When a Zn atom (bonded to 4 O; 3.72 Å from the defect) at interstitial H (charge -1; as H on metal; nearest metals In at 1.9 Å, In at 1.9 Å, Ga at 3.2 Å, Ga at 3.2 Å and Zn at 3.3 Å) in reduced-density amorphous InGaZnO$_{4}$ (ρ = 4.75 g cm⁻³) is calculated with LAK on r²SCAN geometries (remark: such values missed their lab check; a learned potential made the glass; usually not the lowest form at this charge; includes a lasting rearrangement of the glass), the C_Q (e²qQ/h) of ⁶⁷Zn is -26.9 MHz.
We ran LAK on r²SCAN geometries on a Zn atom (bonded to 4 O at 1.95 to 2.04 Å) (the lower in coupling of 2 such) in amorphous InZnO_x (In/Zn = 1/1) (quenched structure 1, no defects) (remark: such values missed their lab check; a learned potential made the glass) and found that its C_Q (e²qQ/h) of ⁶⁷Zn is 11.1 MHz.
We ran DFT (r2SCAN) on a Zn atom (neighbours O at 2.04, 2.08, 2.11 and 2.13 Å; H at 1.67 Å; nearest metal Zn at 2.92 Å; 1.67 Å from the defect) at interstitial H (charge -1; as H on metal; nearest metals Zn at 1.7 Å, In at 1.9 Å, In at 3.0 Å, In at 3.3 Å and Ga at 3.4 Å) in amorphous InGaZnO_x (In/Ga/Zn molar ratio 3/1/1) (remark: such values missed their lab check; a learned potential made the glass; usually not the lowest form at this charge) and found that its C_Q (e²qQ/h) of ⁶⁷Zn is 18.8 MHz and its asymmetry η$_{Q}$ of the quadrupole coupling tensor is 0.79.
When a Zn atom (bonded to 5 O; 3.11 Å from the defect) at an O vacancy (charge +2; the missing O was bonded to 1 Ga and 3 Zn; nearest metals Zn at 2.2 Å, Zn at 2.4 Å, Ga at 2.4 Å, Zn at 2.6 Å and Ga at 3.1 Å) in amorphous In-Ga-Zn oxide (In:Ga:Zn = 1:1:4) is calculated with LAK on r²SCAN geometries (remark: such values missed their lab check; a learned potential made the glass), the C_Q (e²qQ/h) of ⁶⁷Zn is -6.7 MHz.
We ran DFT (r2SCAN) on a Zn atom (bonded to 4 O at 1.94 to 1.99 Å) in amorphous InGaZnO_x (In/Ga/Zn molar ratio 1/1/2) (quenched structure 2, no defects) (remark: such values missed their lab check; a learned potential made the glass) and found that its C_Q (e²qQ/h) of ⁶⁷Zn is 10.1 MHz and its asymmetry η$_{Q}$ of the quadrupole coupling tensor is 0.80.
When a Zn atom (bonded to 4 O; 3.28 Å from the defect) at interstitial H (charge -1; as a hydroxyl; nearest metals In at 2.5 Å, Zn at 2.7 Å, In at 2.8 Å, In at 2.8 Å and In at 3.1 Å) in amorphous InGaZnO_x (In/Ga/Zn molar ratio 2/1/3) is calculated with LAK on r²SCAN geometries (remark: such values missed their lab check; a learned potential made the glass; it may ionize in a larger cell; metals trap two of the electrons, and in HSE06 such forms are almost never as stable as charge +1; includes a lasting rearrangement of the glass), the C_Q (e²qQ/h) of ⁶⁷Zn is -21.9 MHz.
When a Zn atom (bonded to 4 O and 1 H; to 4 O without the defect; 1.71 Å from the defect) at interstitial H (charge -1; as H on metal; nearest metals Zn at 1.7 Å, Zn at 1.7 Å, Zn at 2.6 Å, Zn at 2.6 Å and Zn at 2.7 Å) in amorphous InZnO_x (In/Zn = 1/3) is calculated with DFT (r2SCAN) (remark: such values missed their lab check; a learned potential made the glass; usually not the lowest form at this charge), the C_Q (e²qQ/h) of ⁶⁷Zn is -20.9 MHz and the asymmetry η$_{Q}$ of the quadrupole coupling tensor is 0.76.
We ran DFT (r2SCAN) on a Zn atom (neighbours O at 1.91, 1.97, 2.00 and 2.07 Å; nearest metal Ga at 3.11 Å; 2.37 Å from the defect) at interstitial H (charge +1; as a hydroxyl; nearest metals Zn at 2.4 Å, Zn at 2.4 Å, In at 2.7 Å, In at 3.4 Å and Ga at 3.5 Å) in amorphous In-Ga-Zn oxide (In:Ga:Zn = 2:2:1) (remark: such values missed their lab check; a learned potential made the glass) and found that its C_Q (e²qQ/h) of ⁶⁷Zn is -16.1 MHz and its asymmetry η$_{Q}$ of the quadrupole coupling tensor is 0.61.
When a Zn atom (bonded to 4 O; 3.69 Å from the defect) at an O vacancy holding one H (charge +1; as H on metal; the missing O was bonded to 4 Zn; nearest metals Zn at 1.7 Å, Zn at 2.1 Å, Zn at 2.7 Å, Zn at 2.7 Å and Ga at 3.2 Å) in amorphous Ga-Zn oxide (Ga:Zn = 1:5) is calculated with LAK on r²SCAN geometries (remark: such values missed their lab check; a learned potential made the glass), the C_Q (e²qQ/h) of ⁶⁷Zn is -19.8 MHz.
We ran LAK on r²SCAN geometries on a Zn atom (bonded to 4 O at 1.84 to 2.11 Å) in amorphous In-Zn oxide (In:Zn = 1:5) (defect-free, quenched sample 2) (remark: such values missed their lab check; a learned potential made the glass; the sign means little, as η is near 1) and found that its C_Q (e²qQ/h) of ⁶⁷Zn is -31.5 MHz.
We ran LAK on r²SCAN geometries on a Zn atom (bonded to 4 O; to 5 O without the defect; 2.74 Å from the defect) at an O vacancy (charge 0; the missing O was bonded to 1 In, 1 Ga and 2 Zn; nearest metals Ga at 1.4 Å, Zn at 1.4 Å, In at 2.5 Å, Zn at 2.7 Å and Zn at 3.4 Å) in amorphous In-Ga-Zn oxide (In:Ga:Zn = 1:3:2) (remark: such values missed their lab check; a learned potential made the glass) and found that its C_Q (e²qQ/h) of ⁶⁷Zn is 28.1 MHz.
When a Zn atom (bonded to 5 O; 3.27 Å from the defect) at interstitial H (charge -1; as a hydroxyl; nearest metals Zn at 2.3 Å, Zn at 2.5 Å, In at 2.8 Å, In at 2.8 Å and Zn at 2.9 Å) in amorphous InGaZnO_x (In/Ga/Zn molar ratio 3/1/2) is calculated with DFT (r2SCAN) (remark: such values missed their lab check; a learned potential made the glass; it may ionize in a larger cell; metals trap two of the electrons, and in HSE06 such forms are almost never as stable as charge +1), the C_Q (e²qQ/h) of ⁶⁷Zn is -27.6 MHz and the asymmetry η$_{Q}$ of the quadrupole coupling tensor is 0.42.